When HfVO4 (Cmmm) (1 + 1 superlattice) is calculated with r²SCAN, the ρ_calc is 7.302 g cm⁻³, the mean distance to the closest neighbouring atom is 1.952 angstrom, the a-axis lattice constant is 6.486 angstrom, the b-axis length is 6.595 angstrom, the cell parameter along the c axis is 3.120 angstrom and the average bond length from V to its 6 closest atoms is 1.955 angstrom.